DFT-PBEsol run on hexagonal NbSiC₂ (space group P6₃mc, #186), neutral missing Si atom, 32-atom cell, from the pure elements (remark: doubtful: it includes the strain energy of another functional's geometry) finished: defect formation energy = 4.58 eV
DFT-PBE run on orthorhombic ordered SnS₁.₅Se₀.₅ (space group Ima2, #46), neutral missing S atom (site 2 of 2), 24-atom cell, from the pure elements finished: defect formation energy = 1.22 eV
DFT-PBEsol run on hexagonal WSi₂, neutral missing W atom, 27-atom cell, Si-rich (remark: doubtful: it includes the strain energy of another functional's geometry) finished: defect formation energy = 1.15 eV
rSCAN run on TiSnS3Te (space group P3m1), neutral Te interstitial, 24-atom cell, from the pure elements (remark: doubtful: it includes the strain energy of another functional's geometry) finished: defect formation energy = 3.48 eV